First-principles data

Compound; Case; Functional; Remark; Mean harmonic wavenumber weighted by IR intensity [cm⁻¹]
a-SiO₂ terminated by OH at an areal density of 4.1 nm⁻²; "band of the rock of CH3 bonded to N (mixed with the rock of CH3 bonded to C; the higher in wavenumber of 2 such; 3 modes per cell) at the reacting site before the step O-H* + O-Hf(NEtMe)3* → (O)2Hf(NEtMe)2* + HNEtMe (earlier: Hf(NEtMe)4 binds at O-H and loses NEtMe as HNEtMe), 1.5 nm² surface cell"; r2SCAN+rVV10; "such values missed their lab check in r2SCAN+rVV10; one small patch, and a learned potential made the glass"; 1241